Calculated properties

rev-vdW-DF2 gives the band of the antisymmetric Si-H stretch of SiH3 bonded to Si (4 modes per cell) at the reacting site after the step Si2H6(g) → SiH3* + SiH3* (at an adatom and the nearest rest atom (bare Si and bare Si)) on clean Si(111)-2×2 with adatoms (cell area 1.5 nm²) (remark: the product may have lower forms) an average length of the stretching bonds of 1.497 Å. rev-vdW-DF2 gives the band of the O-H stretch of weakly hydrogen-bonded OH bonded to Si (one mode per cell) at the reacting site after the step O-MoCl4* + H2O → O-MoCl3(OH)* + HCl (earlier: MoCl5 binds at O-H and loses Cl as HCl) on α-cristobalite SiO2(101) surface with 4.9 single silanol groups per nm² (cell area 1.6 nm²) (remark: the product may have lower forms) an average length of the stretching bonds of 0.985 Å.